Simulation summary

V3B2 (100) (P4/mbm)/Nd2O2Te (103) (I4/mmm) contact by r²SCAN+rVV10 with HSE06 band edges (remark: this method failed a lab check: a barrier's change between two metals on one substrate; 4f levels left out) → Schottky barrier Φn 0.671 eV, Schottky barrier Φp 1.50 eV
NdMg2 (111) (Fd-3m) on WC (10-10) (P-6m2), fit 2 by r²SCAN+rVV10 → work of separation W_sep 3.48 J m⁻², shortest film–substrate distance 2.22 Å, contact potential difference (CPD) -2.19 eV
Ag (100) (Fm-3m) on Nd2O2Se (0001) (P-3m1) by r²SCAN+rVV10 (remark: this method failed a lab check: work of separation) → work of separation W_sep 0.810 J m⁻²
Ga (100) (Cmce) on GeSe (100) (Pnma) by r²SCAN+rVV10 (remark: this method failed a lab check: work of separation) → work of separation W_sep 0.553 J m⁻²
FeP2 (101) (Pnnm)/InGaAs2 (001) (P-4m2) [zincblende (100)] heterostructure by r²SCAN+rVV10 with HSE06 band edges → VBM of FeP2 relative to InGaAs2 -0.295 eV, CBM of FeP2 relative to InGaAs2 0.761 eV
RbN3 (112) (I4/mcm) on CaZrO3 (010) (Pnma) by r²SCAN+rVV10 → work of separation W_sep 0.897 J m⁻², shortest film–substrate distance 2.38 Å, interface dipole barrier -1.63 eV
GaSb (110) covered by Er3Si5 by DFT-r2SCAN → areal energy density of the interface -0.356 J m⁻²
Rb2HgO2 (001) (I4/mmm)/SrZrO3 (100) (Pm-3m) heterostructure by r²SCAN+rVV10 with HSE06 band edges → VBM of Rb2HgO2 relative to SrZrO3 -1.16 eV, CBM of Rb2HgO2 relative to SrZrO3 -2.61 eV